First-principles data

[DFT (PBEsol)] Au1 Ir1 Ti4 (P4/mmm): compression modulus = 168 GPa